* Ga4Bi3Sb (I4mm), substitutional germanium on the bismuth site (Ge_{Bi}) (site 2 of 2), 1 in 12: PBE (remark: doubtful) density of states within about 0.4 eV of the Fermi energy 0.344 states/eV per atom
* ordered GaTe0.125Se0.375S0.5, sheet: PBE (remark: doubtful) E_vac − E_VBM 5.69 eV
* face-centered cubic aluminum: LDA (remark: doubtful: the k-mesh, or the interpolation on it, may be too coarse) density of states within about 0.4 eV of the Fermi energy 0.406 states/eV per atom
* AgBiBa6N2 (P-6m2): PBEsol (remark: doubtful) c 6.568 Å